Q: What does r2SCAN ΔSCF on r2SCAN+rVV10 geometries give for a surface Pt atom (bonded to 9 Pt, and to C and Co of the adsorbate; 0.2 Å above the adsorbate-free surface's top heavy atom) beside the adsorbed product of the step Co(C5H5)(CO)* → Co(C5H5)* + CO* (earlier: CoCp(CO)2 dissociates at its bond to CO) on clean Pt(111) surface (coverage 0.94 × 10¹⁴ cm⁻²) (remark: its lab check passed, but had no case like this; the program warned about the relaxation's electronic state; the product may have lower forms)?
A: The Pt 4f7/2 binding energy (referenced to the Fermi level, calibrated to one measured line) is 71.41 eV, the ΔBE(Pt 4f7/2) vs. the substrate peak is 0.35 eV, the Pt 4f7/2 initial-state shift vs. the substrate line is -0.02 eV and the final-state component of the Pt 4f7/2 CLS (referenced to the substrate line) is 0.37 eV.